Within r2SCAN+rVV10, the (121) Cd₅S₄Te surface (I4̄) is found to have a surface energy of 0.67 J/m^2.
the (112) Bi₂CoFeO₆ surface (P4mm) was studied in r2SCAN, where its surface energy equals 0.85 J/m^2.
Within r2SCAN, the (10-10) surface of DyMgIn (P-62m) is found to have a surface energy of 1.21 J/m^2.
the (110) CuNaS₂ surface (P2₁/c) was studied in r2SCAN+rVV10, where its surface energy equals 0.40 J/m^2.
the (112) Ge₅La₈Se surface (I4̄) was studied in r2SCAN, where its surface energy equals 0.91 J/m^2.
Within r2SCAN, the (110) surface of Ti6In2O (C2/m) is found to have a surface energy of 1.70 J/m^2.
Within r2SCAN, the (111̄) wolframite-type InO₄V surface is found to have a surface energy of 0.80 J/m^2.
the (001) Fe₄Pt surface (I4/mmm) was studied in r2SCAN, where its surface energy equals 2.28 J/m^2.
Within r2SCAN+rVV10, the (101̄1) Sn₂Te₃ surface (P3̄1m) is found to have a surface energy of 0.29 J/m^2.
the (111) fluorite-type AuIn₂ surface was studied in r2SCAN, where its surface energy equals 0.65 J/m^2.
the (110) Al₂Ba₃P₄ surface (Pnma) was studied in r2SCAN, where its surface energy equals 0.61 J/m^2.
the (101) Cd₂OTe surface (I4̄2d) was studied in r2SCAN+rVV10, where its surface energy equals 0.56 J/m^2.
the (0001) Co₂Er₃Ga₄ surface (P6̄) was studied in r2SCAN, where its surface energy equals 1.46 J/m^2.
the (100) O₁₁Ra₄Ta₄ surface (P4/mmm) was studied in r2SCAN, where its surface energy equals 1.03 J/m^2.
Within r2SCAN, the (011̄8) C₄Nb₃Zr surface (R3̄m) is found to have a surface energy of 1.60 J/m^2.
the (010) CaSO₄·2H₂O surface (C2/c) was studied in r2SCAN+rVV10, where its surface energy equals 0.33 J/m^2. When it is measured, the surface energy is 0.358 J/m² (gypsum, single crystal, (010) face, in air, cleavage).